Simulation summary

## triclinic RbSbBrF$_3$ (P$\bar{1}$)
r2SCAN+rVV10 results
G: 11 GPa
modulus of elasticity: 27 GPa

## ZrFe3Si2 (P6/mmm)
r2SCAN meta-GGA results
G: 100 GPa
modulus of elasticity: 247 GPa

## tetragonal CaYAlO$_4$ (I4mm)
r2SCAN meta-GGA results
G: 116 GPa
modulus of elasticity: 287 GPa

## cubic SrFeO$_3$
r2SCAN meta-GGA results
G: 105 GPa
modulus of elasticity: 256 GPa

## orthorhombic ZnAlSbTe (Pmn2$_1$)
r2SCAN+rVV10 results
G: 28 GPa
modulus of elasticity: 72 GPa

## BiSc4Te3 (R-3m)
r2SCAN meta-GGA results
G: 35 GPa
modulus of elasticity: 88 GPa

## Cu₂HgSnTe₂S₂ (C2, No. 5)
r2SCAN+rVV10 results
G: 22 GPa
modulus of elasticity: 58 GPa

## orthorhombic Ti$_2$Ta$_3$B$_6$ (Cmmm)
r2SCAN meta-GGA results
G: 233 GPa
modulus of elasticity: 545 GPa